Simulation summary

r2SCAN+rVV10 run on Rb4AgCl6 (space group P4/mnc) finished: electron DOS mass mde = 6.8 mₑ, conduction-band effective DOS at 300 K = 4.5e+20 per cm³, CB1–CB2 separation within the CBM spin channel = 4.27 eV, hole effective mass = 3.9 mₑ, m*_DOS,h = 6.9 mₑ, NV (300 K) = 4.6e+20 per cm³
r2SCAN+U run on Ba5Mn3O12F (space group P63/m) finished: electron DOS mass mde = 5.1 mₑ, conduction-band effective DOS at 300 K = 2.9e+20 per cm³, CB1–CB2 separation within the CBM spin channel = 0.00 eV, energy of the opposite-spin conduction band minimum above the CBM = 0.06 eV, hole effective mass = 9.4 mₑ, m*_DOS,h = 6.2 mₑ
r2SCAN meta-GGA run on Na2LiAlAs2 (space group Ibam) finished: electron DOS mass mde = 0.81 mₑ, conduction-band effective DOS at 300 K = 1.8e+19 per cm³, energy difference between the first and second conduction bands = 0.68 eV, hole effective mass = 0.94 mₑ, m*_DOS,h = 2.3 mₑ, NV (300 K) = 8.8e+19 per cm³
r2SCAN+U+rVV10 run on NaLi2MnBr6 (space group P1) finished: electron DOS mass mde = 2.9 mₑ, conduction-band effective DOS at 300 K = 1.2e+20 per cm³, energy of the opposite-spin conduction band minimum above the CBM = 2.99 eV, hole effective mass = 5.0 mₑ, m*_DOS,h = 5.1 mₑ, NV (300 K) = 2.9e+20 per cm³
r2SCAN meta-GGA run on Ag10Si3S11 (space group P-1) finished: electron DOS mass mde = 0.30 mₑ, conduction-band effective DOS at 300 K = 4e+18 per cm³, energy difference between the first and second conduction bands = 0.84 eV, hole effective mass = 1.7 mₑ, m*_DOS,h = 3.1 mₑ, NV (300 K) = 1.4e+20 per cm³
r2SCAN meta-GGA run on BiMg2O2(PO4) (space group Cmcm) finished: electron DOS mass mde = 2.3 mₑ, conduction-band effective DOS at 300 K = 9e+19 per cm³, energy difference between the first and second conduction bands = 0.96 eV, hole effective mass = 2.3 mₑ, m*_DOS,h = 8.9 mₑ, NV (300 K) = 6.6e+20 per cm³
r2SCAN+rVV10 run on C15H15N5O2 (space group P-1) finished: electron DOS mass mde = 10 mₑ, conduction-band effective DOS at 300 K = 8.4e+20 per cm³, energy difference between the first and second conduction bands = 0.16 eV, hole effective mass = 5.8 mₑ, m*_DOS,h = 8.6 mₑ, NV (300 K) = 6.3e+20 per cm³
r2SCAN meta-GGA run on SrMgSi2O6 (space group C2/c) finished: electron DOS mass mde = 0.48 mₑ, conduction-band effective DOS at 300 K = 8.4e+18 per cm³, energy difference between the first and second conduction bands = 2.21 eV, hole effective mass = 5.3 mₑ, m*_DOS,h = 12 mₑ, NV (300 K) = 9.8e+20 per cm³
r2SCAN+rVV10 run on Cs2KUSe4 (space group P2/m) finished: electron DOS mass mde = 11 mₑ, conduction-band effective DOS at 300 K = 9.8e+20 per cm³, CB1–CB2 separation within the CBM spin channel = 0.00 eV, hole effective mass = 1.3 mₑ, m*_DOS,h = 1.2 mₑ, NV (300 K) = 3.4e+19 per cm³
r2SCAN+rVV10 run on Rb2NaIrCl6 (space group P-3m1) finished: electron DOS mass mde = 3.8 mₑ, conduction-band effective DOS at 300 K = 1.9e+20 per cm³, energy difference between the first and second conduction bands = 0.39 eV, hole effective mass = 4.2 mₑ, m*_DOS,h = 7.0 mₑ, NV (300 K) = 4.6e+20 per cm³
r2SCAN meta-GGA run on InSiO3 (space group P-31m) finished: electron DOS mass mde = 0.40 mₑ, conduction-band effective DOS at 300 K = 6.4e+18 per cm³, energy difference between the first and second conduction bands = 2.67 eV, hole effective mass = 0.67 mₑ, m*_DOS,h = 1.3 mₑ, NV (300 K) = 3.6e+19 per cm³
r2SCAN meta-GGA run on Na3LiFeH6 (space group R-3m) finished: electron DOS mass mde = 1.8 mₑ, conduction-band effective DOS at 300 K = 6.3e+19 per cm³, energy difference between the first and second conduction bands = 0.00 eV, hole effective mass = 16 mₑ, m*_DOS,h = 22 mₑ, NV (300 K) = 2.7e+21 per cm³